Simulation summary

Within an optimally tuned hybrid (PBE-based), AgGaTe2 in I-42d is found to have an optimally tuned short-range exact-exchange fraction of 30.3 % and a ⟨r²⟩ − ⟨r⟩² of the Wannier function used for tuning of 3.18 Å². Within an optimally tuned hybrid (PBE-based), Cd2Hg2MgTe5 in I-4m2 is found to have an optimally tuned short-range exact-exchange fraction of 30.4 % and a ⟨r²⟩ − ⟨r⟩² of the Wannier function used for tuning of 3.72 Å². Within an optimally tuned hybrid (PBE-based), ordered Ag2Te0.5Se2.5 in P1 is found to have an optimally tuned short-range exact-exchange fraction of 27.2 % and a ⟨r²⟩ − ⟨r⟩² of the Wannier function used for tuning of 2.42 Å². CuSe7SiY3 in P6_3 was studied in an optimally tuned hybrid (PBE-based), where its optimally tuned short-range exact-exchange fraction equals 32.1 % and its ⟨r²⟩ − ⟨r⟩² of the Wannier function used for tuning equals 2.82 Å². Within an optimally tuned hybrid (PBE-based), CdP4Si2Zn in I-4 is found to have an optimally tuned short-range exact-exchange fraction of 22.7 % and a ⟨r²⟩ − ⟨r⟩² of the Wannier function used for tuning of 3.07 Å². Within an optimally tuned hybrid (PBE-based), AgMg2InSe4 in Cm is found to have an optimally tuned short-range exact-exchange fraction of 33.2 % and a ⟨r²⟩ − ⟨r⟩² of the Wannier function used for tuning of 2.39 Å². ordered Mg0.5Zn0.5S in P-4m2 was studied in an optimally tuned hybrid (PBE-based), where its optimally tuned short-range exact-exchange fraction equals 35.9 % and its ⟨r²⟩ − ⟨r⟩² of the Wannier function used for tuning equals 2.04 Å². Al2Mg2SSe4 in P3m1 was studied in an optimally tuned hybrid (PBE-based), where its optimally tuned short-range exact-exchange fraction equals 40.0 % and its ⟨r²⟩ − ⟨r⟩² of the Wannier function used for tuning equals 2.23 Å².